Calculated properties

Task: estimate the PBEsol on HSE06 geometries result for Mo_Hf in m-HfO2 (charge +1, spin 1/2, about C1 symmetry, nucleus: O with 1 Mo at 1.93 Å and 2 Hf at 2.13 to 2.21 Å, 1.93 Å from the atom with the most spin).
Answer: isotropic ¹⁷O hyperfine constant A_iso 1.15 MHz, A_dip(¹⁷O) (A∥ = A_iso + 2A_dip) -6.60 MHz, oxygen-17 quadrupole coupling constant (QCC) -2.66 MHz and spin density integrated over the atom's Voronoi cell 0.038 electrons

Task: estimate the binary-encounter-Bethe (BEB) theory on Hartree-Fock orbitals with an ωB97M-V threshold result for gaseous ZrBr4 (name: zirconium tetrabromide) (remark: not checked against measurements; Hartree-Fock's electronic state may differ from DFT's).
Answer: 12 eV total electron ionisation (EI) cross-section 0.489 Å², 15 eV total electron ionisation (EI) cross-section 3.37 Å², 20 eV total electron ionisation (EI) cross-section 8.57 Å², 30 eV total electron ionisation (EI) cross-section 14.4 Å², 50 eV total electron ionisation (EI) cross-section 18.4 Å² and 70 eV total electron ionisation (EI) cross-section 18.8 Å²

Task: estimate the HISS result for Ir_Al in alpha-Al2O3 (R-3c) (net magnetization 1 μB (q = -3), 0 μB (q = -4)) (remark: one charge is never the lowest (negative U); an unsure charge correction; this method missed its lab check).
Answer: transition level (-3/-4) above Ev 7.27 eV and transition level (-3/-4) below Ec 2.18 eV

Task: estimate the LAK + Landauer transport result for the Σ21 (4-21)[11-2] symmetric tilt grain boundary in CsCl-type NiAl (remark: the same calculation in r2SCAN missed its lab check on pure metals' clean boundaries).
Answer: resistance-area product 0.653 fΩ m², average electron reflection coefficient 40.1 % and Landauer G/A 0.6137 ×10¹⁵ S/m²

Q: What does PBE0-D3(BJ)//ωB97X-D3(BJ) give for the MnCl(CO)⁻ + CO channel of dissociative attachment to MnCl(CO)2 in the gas phase (remark: not checked against measurements)?
A: The thermochemical threshold at 0 K is -0.49 eV.

Q: What does HSE06 at r2SCAN's lattice give for a H_i-V_Si pair in c-Si (charge -1, C3v symmetry, local vibrational mode: the 2nd highest of 2, a bend or wag of H across its bond to Si, 2-fold degenerate) (remark: the ground state's spin is unsure)?
A: The harmonic wavenumber for a supercell of 64 lattice sites with single-k-point sampling is 597 cm⁻¹.

Q: What does DFT (PBEsol) give for monoclinic (P21/c) HfO2 with Er on 6.25% of the cation sites and compensating vacancies on 1.56% of the O sites (clamped to the polar phase's (001) plane at 0% biaxial strain, in its own lowest orientation, one quasi-random Hf30Er2O63 cell) (remark: not checked against measurements)?
A: The average clamped static dielectric constant is 17.8, the out-of-plane static dielectric constant (constant strain, long axis parallel to the film normal, twofold axis perpendicular to it) is 15.3, the mean electronic dielectric constant is 4.90, the lowest eigenvalue of the clamped static dielectric tensor is 15.0, the intermediate principal value of the clamped static dielectric tensor is 19.0 and the largest eigenvalue of the static dielectric tensor at fixed strain is 19.6.

Task: estimate the r2SCAN+rVV10 result for an unsupported (100) nanosheet comprising 8 cationic layers of t-Hf0.5Zr0.5O2 (P42/nmc) (3 H2O adsorbed on each side of the slab per 37 Å² cell, Hf and Zr on alternating planes, indexed to a 3.6 × 3.6 × 5.2 Å bulk cell) (remark: not checked against measurements; it may have no barrier to the lower form; only metastable).
Answer: surface excess stress parallel to the cell edge of length 5.18 Å (positive values indicate tension) -0.73 N/m, τ⊥ (surface stress normal to the 5.18 Å cell edge, tension positive) 2.37 N/m and absolute in-plane shear surface stress parallel to the 5.18 Å cell edge 0.71 N/m